Simulation summary

- TlDyTe2 (space group R-3m): r2SCAN+rVV10 energy of the cheapest swap of two unlike atoms 1.93 eV
- PtTi15O32 (space group Fmmm): r2SCAN meta-GGA magnetic moment 0.00 μB per atom
- Hf3TiO2(AsO4)4 (space group Cm), neutral O vacancy, O-rich: r2SCAN meta-GGA formation energy 1.80 eV
- La2Zr2O7 pyrochlore, neutral O monovacancy (V_O): r2SCAN meta-GGA change of the net moment by a vacancy 0.00 μB